| formula | system | theory | remark | result |
|---|---|---|---|---|
| non-crystalline In–Ga–Zn oxide with [In]:[Ga]:[Zn] = 1:2:1 | O atom (bonded to 3 Ga; 2.92 Å from the defect) at an O vacancy (charge 0; the missing O was bonded to 3 Ga; nearest metals Ga at 1.6 Å, Ga at 1.8 Å, Ga at 2.4 Å, Zn at 2.7 Å and Ga at 3.5 Å) | HSE06 on r2SCAN geometries | such values missed their lab check; a learned potential made the glass | NQCC C_Q for ¹⁷O 5.49 MHz |
| amorphous InGaZnO4 of low density (5.24 g/cm³) | O atom (neighbours Zn at 2.03 Å (which has 4 O), Zn at 2.05 Å (4 O), In at 2.16 Å (5 O), In at 2.26 Å (5 O); 2.39 Å from the defect) at interstitial H (charge 0; as H on metal; nearest metals Zn at 1.7 Å, Zn at 1.8 Å, In at 3.0 Å, Zn at 3.1 Å and Ga at 3.5 Å) | HSE06 on r2SCAN geometries | a learned potential made the glass; the structure isn't a minimum in HSE06; this form is never the stable one in HSE06 | local s spin magnetization inside the PAW sphere 0.006 electrons; on-site p spin magnetisation within the PAW radius 0.124 electrons |
| amorphous In-Ga-Zn oxide (In:Ga:Zn = 2:1:1) | Zn atom (bonded to 3 O at 1.86 to 1.92 Å), defect-free, quenched sample 7 | LAK on r2SCAN geometries | such values missed their lab check; a learned potential made the glass | ⁶⁷Zn quadrupolar coupling constant C_Q 52.3 MHz |
| defect complex of an oxygen vacancy and an added sulfur atom near the a-HfO2/a-InGa3Zn2O8 heterointerface | 0.2 Å into the amorphous HfO2 from interface 1 | DFT (r2SCAN) | one site in one model; includes a wider rearrangement of the stack; not checked against measurements | energy released on binding a free S atom, with the defect in charge state 0 both before and after 4.61 eV |